Zr2NbRh [P4/mmm, no. 123] was studied in hybrid DFT (HSE06) (remark: doubtful: it includes the strain energy of another functional's geometry), where its enthalpy of formation equals -0.5 eV atom⁻¹.
Within DFT-PBEsol, Sc6BiSb2S3 [C2/m] is found to have an enthalpy of formation of -1.4 eV atom⁻¹.
ZrNb3C3 [R3m, no. 160] was studied in MACE-MPA-0 (machine-learned potential), where its enthalpy of formation equals -0.6 eV atom⁻¹.
SrScAg5 [I-4m2, no. 119] was studied in DFT-PBEsol, where its enthalpy of formation equals -0.2 eV atom⁻¹.
Ba3La [Fm-3m, no. 225] was studied in rMS-RPBEl, where its enthalpy of formation equals 0.2 eV atom⁻¹.
Within r²SCAN+D3(BJ), Sn3S5Se [P31m, no. 157] is found to have an enthalpy of formation of -0.6 eV atom⁻¹.
Within SCAN+rVV10, ZrPtGe [P-62m, no. 189] (remark: doubtful: it includes the strain energy of another functional's geometry) is found to have an enthalpy of formation of -1.2 eV atom⁻¹.
Within vdW-DF-C09, Zr2Ir3Ga2 [R-3m] (remark: doubtful: it includes the strain energy of another functional's geometry) is found to have an enthalpy of formation of -0.7 eV atom⁻¹.